ordered SnSe0.25Te0.75 (#47) by BLYP → calculated band gap 0.0 eV
BaTa2As2O11 (R-3m), +2.4% biaxial strain in the (11-20) plane by evGW@r²SCAN → calculated band gap 5.5 eV
ZrNbC2 (#160) by HSE → calculated band gap 0.0 eV
zirconium dioxide (#62) by r²SCAN → calculated band gap 4.7 eV [expt.: ZrO2 (phase not stated): band gap 5.8 eV (gate oxide)]
Na3Li3TePo2 (Imm2), +0.75% uniaxial strain along [001] by HISS+SOC → calculated band gap 2.1 eV
NiPdAg2O4 (#10), (001) plane strained biaxially by +1% by HSE → calculated band gap 1.1 eV
LiAgMoO4 (#82) by DD-r²SCANH → calculated band gap 5.9 eV
Ba2CdWO6 (#87), at a pressure of 4 GPa by HSE → calculated band gap 4.7 eV
LaAl2LuO6 (#156) by DD-r²SCANH → calculated band gap 5.2 eV
Lu3GaInN5 (#44) by HSE → calculated band gap 1.8 eV
Y3PdZn2 (P4/mmm) by mBEEF → calculated band gap 0.0 eV
ordered ZnS0.5Te0.5 (#156), +1.5% [0001] uniaxial strain by HSE → calculated band gap 1.2 eV [expt.: unstrained ZnS0.5Te0.5 (alloy): band gap 2.36 eV]
Bi2S2BrI (Pmm2), on the lattice of Lu2S2BrI by DSH+SOC → calculated band gap 1.4 eV
lithium thiophosphate (#215) by MS2 → calculated band gap 1.9 eV
ordered Mg0.25Cd0.5Hg0.25S (#38) by HSE → calculated band gap 1.9 eV
Mg3HfZr5 (#8) by LDA → calculated band gap 0.0 eV
SnPbSi2O8 (#12) by HSE → calculated band gap 2.8 eV
K2Li2TiSe4 (#21), strained +0.75% in shear between [100] and [001] by HSE → calculated band gap 2.7 eV
ordered In2.5Ga0.5S4 (#82) by HSE → calculated band gap 0.0 eV
Ir3PtCu4 (#123) by MS1 → calculated band gap 0.0 eV
NiCoO2 (R-3m), +1.2% biaxial strain in the (0001) plane by HSE → calculated band gap 0.0 eV
Ti2ZnN (#12) by HSE → calculated band gap 0.0 eV
D019 Fe3Ga (#194), (10-10) plane strained biaxially by +1.6% by HSE → calculated band gap 0.0 eV
Y2AgGa (#38) by HSE03 → calculated band gap 0.0 eV